When orthorhombic NbTiLiO5 (space group Cmc2_1) is calculated with r2SCAN, the εs is 24.2. When NdAsSe (space group Amm2) is calculated with r2SCAN+rVV10, the εs is 19.9. We ran HSEsol on Rh2Si3Te3 (space group R-3) and found that its εs is 21.0. When tetragonal Be2CuBS4 (space group I-42m) is calculated with r2SCAN, the εs is 7.9. When rhombohedral platinum diselenide (PtSe2) (space group R-3m) is calculated with HSE06+D3, the εs is 12.6. We ran r2SCAN on hexagonal actinium nitride (AcN) (space group P6_3mc) and found that its εs is 14.0. When garnet Sm3Li3Te2O12 is calculated with r2SCANh, the εs is 10.6. We ran r2SCANh on Bi8Zr3Ti5O28 (space group P1) and found that its εs is 55.7.